First-principles data

Task: estimate the DFT (LDA) result for V4ZnC2S (space group P-6m2).
Answer: density of states within about 0.4 eV of the Fermi level 0.627 states/eV per atom

Task: estimate the rVV10 result for a substitutional tin impurity at the indium site in In₂Bi₂Te₅ (space group P3̄m1) (1 in 8).
Answer: substitution energy -0.1 eV

Task: estimate the r2SCAN+D3(BJ) result for a sheet of WMoS2Se2 (space group Pmc21) (1 layer).
Answer: mean distance to the nearest neighbour 2.442 Å, height between the outermost atoms 3.426 Å, lattice constant a 3.237 Å and lattice constant b 5.596 Å

Q: What does PET-OMat-S (machine-learned potential) give for Ni substituting for Zn (site 1 of 3) in Sr2Pt3Zn4In (space group C222) (1 in 12)?
A: The substitution energy is 1.0 eV.

Q: What does hybrid DFT (HSE06) give for RbLiSnBr₅Cl (space group P1)?
A: The energy of formation is -1.3 eV per atom.

Task: estimate the SevenNet-l3i5 (machine-learned potential) result for a neutral In vacancy (12-fold site) in CaIr2In7 (space group I4/mmm) (30-atom cell, from the pure elements).
Answer: defect formation energy 0.6 eV

Q: What does DFT-PBEsol give for the (101) AgCuGa₄ surface (space group P4/mmm) (13.7 Å film) (remark: doubtful: the cells may differ in a second way, such as a distortion that only some of them made, so their differences needn't come from the stated change)?
A: The surface energy is 0.9 J/m².

Task: estimate the DFT (r2SCAN) result for a neutral vacancy on the rhodium sublattice in Ca₂RhAgN (space group P4/mmm) (30-atom cell).
Answer: density of states within about 0.4 eV of the Fermi level 0.379 states/eV per atom